DFT results

orthorhombic ordered LiTa0.5Nb0.5O3 (Imm2, #44) was studied in mBEEF, where its hole mass (harmonic mean over directions) equals 1.707 m_e.

Within optPBE-vdW, trigonal ordered Mg0.5Cd0.25Zn0.25O (P3m1, #156) (-1.2% biaxial strain in the (0001) plane) is found to have a hole mass (harmonic mean over directions) of 1.025 m_e, an energy relative to the unstrained cell of 2.090 meV/atom and a mean in-plane stress, positive in tension of -1.989 GPa.

tetragonal rubidium potassium cadmium oxide (RbKCdO2) (I4mm, #107) (+3% biaxial strain in the (001) plane) was studied in PBEsol, where its hole mass (harmonic mean over directions) equals 2.193 m_e, its median energy of the optical transitions equals 5.477 eV, its energy relative to the unstrained cell equals 4.514 meV/atom and its mean in-plane stress, positive in tension equals 1.121 GPa.

rhombohedral AgBC4PN3 (R3m, #160) (-1.2% uniaxial strain along [11-20]) was studied in HSE06 (remark: doubtful), where its hole mass (harmonic mean over directions) equals 2.528 m_e.

n-butane (C4H10) was studied in MGGAC (remark: doubtful), where its hole mass (harmonic mean over directions) equals 3.310 m_e.

Within MS-PBEl, monoclinic C10H2I2O2S2 (P21/c, #14) (at 6 GPa) is found to have a hole mass (harmonic mean over directions) of 2.142 m_e.

Within r2SCAN, triclinic ordered Rb0.5K0.5HSO3 (P1, #1) (-1.5% uniaxial strain along [001]) (remark: doubtful) is found to have a hole mass (harmonic mean over directions) of 4.441 m_e.

orthorhombic indium oxide (In2O3) (Cmc21, #36) was studied in r²SCAN+rVV10 (remark: doubtful), where its hole mass (harmonic mean over directions) equals 1.919 m_e.

Within HSE06+D3, monoclinic C6Cl4O2 (P21/c, #14) (-1.5% biaxial strain in the (001) plane) (remark: doubtful) is found to have a hole mass (harmonic mean over directions) of 2.768 m_e.

Within r²SCAN+D3(BJ), hexagonal ordered InSe0.5S0.5 (P-6m2, #187) (-1% biaxial strain in the (0001) plane) is found to have a hole mass (harmonic mean over directions) of 0.316 m_e, an energy relative to the unstrained cell of 1.710 meV/atom and a mean in-plane stress, positive in tension of -0.960 GPa.

AuTlI4 (C2/m) was studied in LDA (remark: doubtful: the gap is so narrow that the bands may be inverted), where its hole mass (harmonic mean over directions) equals 1.416 m_e.

Within rVV10, α-PbO (P4/nmm, #129) is found to have a hole mass (harmonic mean over directions) of 3.092 m_e.

cubic RaCaScPO6 (F-43m, #216) was studied in PBEsol (remark: doubtful), where its hole mass (harmonic mean over directions) equals 1.579 m_e.

hexagonal Ge2Bi2Te5 (-0.8% biaxial strain in the (0001) plane) was studied in LDA, where its hole mass (harmonic mean over directions) equals 0.048 m_e, its energy relative to the unstrained cell equals 0.982 meV/atom and its mean in-plane stress, positive in tension equals -0.680 GPa.

Within HSE06, Y3GaO6 (Cmc21) (+0.8% uniaxial strain along [100]) (remark: doubtful) is found to have a hole mass (harmonic mean over directions) of 1.792 m_e.

Within r²SCAN+rVV10, cubic CTe2 (Pa-3, #205) is found to have a hole mass (harmonic mean over directions) of 0.673 m_e.

Within TASK, CaBeNH (P3m1) is found to have a hole mass (harmonic mean over directions) of 0.544 m_e.

Within optB86b-vdW, monoclinic C18H8N4O2 (C2/m, #12) (at 1 GPa) is found to have a hole mass (harmonic mean over directions) of 1.831 m_e.

Within MS0, orthorhombic cadmium lead magnesium oxide (CdPbMg2O4) (Pmm2, #25) is found to have a hole mass (harmonic mean over directions) of 2.006 m_e and a median energy of the optical transitions of 5.886 eV.

Within PBEsol, orthorhombic Cd3GeS3Te (Amm2, #38) (-1.5% biaxial strain in the (001) plane) is found to have a hole mass (harmonic mean over directions) of 0.545 m_e, an energy relative to the unstrained cell of 1.863 meV/atom and a mean in-plane stress, positive in tension of -0.775 GPa.

Within PBEsol, wolframite-type MgWO4 (remark: doubtful) is found to have a hole mass (harmonic mean over directions) of 2.444 m_e.

Zn4SSe3 (Amm2) (-1% uniaxial strain along [010]) was studied in PBEsol, where its hole mass (harmonic mean over directions) equals 0.265 m_e, its energy relative to the unstrained cell equals 0.625 meV/atom and its uniaxial stress, positive in tension equals -0.835 GPa.

Within mTASK, orthorhombic HfGe7N8O4 (Imm2, #44) (remark: doubtful) is found to have a hole mass (harmonic mean over directions) of 0.560 m_e.

tetragonal Zn4O3S (I-42m, #121) was studied in optB88-vdW, where its hole mass (harmonic mean over directions) equals 0.412 m_e.